Crystal, Space group, System, Method, Remark, Result
rhombohedral VSTe, "R-3m, No. 166", -, rev-vdW-DF2, -, net magnetization 0.30 Bohr magnetons per atom
tetragonal Li2TlICl2, "I-42m, No. 121", -, DFT-HSE06, -, ΔH_f -1.50 eV/atom
CsTlTaCl6, P3m1, +3% biaxial strain in the (0001) plane, DFT (LDA), -, density of states within about 0.2 eV of the Fermi energy 1.103 states/eV per atom
RbZnInCl6, P312, on the lattice of CsZnInCl6, optPBE-vdW, -, theoretical bandgap energy 3.38 eV
cubic VFeCoGa, "F-43m, No. 216", -, PBEsol+SOC, -, net magnetization 0.24 Bohr magnetons per atom
monoclinic Nb2Co7, "C2/m, No. 12", under 10 GPa pressure, PBEsol+DMFT, -, largest screened d-shell local moment in the paramagnetic phase 0.349 μ_B; largest instantaneous d-shell moment m_inst 1.740 μ_B; effective mass enhancement 1.534
tetragonal CrAl, "P4/nmm, No. 129", -, DFT-HSE06, -, density of states within about 0.2 eV of the Fermi energy 0.288 states/eV per atom; mean Fermi velocity ⟨v_F⟩ 5.614 10⁵ m/s; G_VRH 126.6 GPa; E_Hill 305.1 GPa; C11 348.2 GPa; C12 88.87 GPa
trigonal Nb2Pt2Se5Te3, "P3m1, No. 156", at the lattice parameters of Ti2Pt2Se5Te3, rev-vdW-DF2, -, "mean NN distance 2.638 Å; ⟨d_NN⟩ (Nb site, 6-fold coordination) 2.707 Å"
rutile TaO2, P42/mnm, -, v2-sregTM, -, density of states within about 0.2 eV of the Fermi energy 0.377 states/eV per atom
Np, P4/nmm, -, DFT-PBEsol, doubtful, mean Fermi velocity ⟨v_F⟩ 2.165 10⁵ m/s
orthorhombic W3MoS8, "Imm2, No. 44", under 2 GPa pressure, r²SCAN+rVV10, doubtful, effective mass of electrons 0.55 m_e
hexagonal WTiCrC3, "P-6m2, No. 187", "P-6m2 chemical order, 14% hetero-pairs", DFT-PBEsol, -, volume per atom 9.6 Å^3/atom
rhombohedral Al2SbAs, "R-3m, No. 166", -, DFT-HSE06, -, theoretical bandgap energy 0.60 eV
triclinic AgAu5In4Sb4, "P-1, No. 2", +0.5% biaxial strain parallel to (100), MACE-MPA-0 (machine-learned potential), -, E(ε) − E(0) 0.209 meV atom⁻¹; mean in-plane stress (negative in compression) 0.290 GPa
triclinic C23H12F3NO6Te4, "P-1, No. 2", -, rVV10, -, directionally averaged hole effective mass (harmonic mean) 1.812 m_e; G_VRH 4.06 GPa; E_Hill 10.92 GPa; ν_H 0.345
monoclinic ScBiO3, "Cc, No. 9", "[001] axis strained by +1.5%, remaining dimensions unchanged", DFT-PBEsol, -, mean NN distance 2.117 Å; shortest bond length from Bi to its first coordination sphere 2.200 Å; largest Bi–ligand distance in the first coordination shell 2.485 Å